Computed values

Ta4FeB (P4/mcc) was studied in DFT (r2SCAN), where its electrons per atom (filled shells, Ta 5d) equals 4.0, its band centre from the Fermi level (filled shells, Ta 5d) equals -2.31 eV, its electrons per atom (filled shells, Fe 3d) equals 6.7, its band centre from the Fermi level (filled shells, Fe 3d) equals -2.47 eV, its electrons per atom (filled shells, B 2p) equals 2.6 and its band centre from the Fermi level (filled shells, B 2p) equals -3.38 eV.
Within r2SCAN+rVV10, C2H10Cl2N2Pt (P4/mnc) is found to have an electrons per atom (filled shells, N 2p) of 3.8, a band centre from the valence band top (filled shells, N 2p) of -8.00 eV, an electrons per atom (filled shells, H 1s) of 0.5, a band centre from the valence band top (filled shells, H 1s) of -7.33 eV, an electrons per atom (filled shells, Pt 5d) of 8.6 and a band centre from the valence band top (filled shells, Pt 5d) of -3.12 eV.
Within r2SCAN+rVV10, orthorhombic UTeO₅ (Pbcm) is found to have an electrons per atom (filled shells, U 6d) of 1.7, a band centre from the valence band top (filled shells, U 6d) of -3.45 eV, an electrons per atom (filled shells, U 5f) of 2.6, a band centre from the valence band top (filled shells, U 5f) of -1.91 eV, an electrons per atom (filled shells, Te 5s) of 1.4 and a band centre from the valence band top (filled shells, Te 5s) of -8.05 eV.
Within DFT (r2SCAN), InAlWO6 (P-31c) is found to have an electrons per atom (filled shells, W 5d) of 3.0, a band centre from the valence band top (filled shells, W 5d) of -4.24 eV, an electrons per atom (filled shells, O 2p) of 4.9 and a band centre from the valence band top (filled shells, O 2p) of -2.35 eV.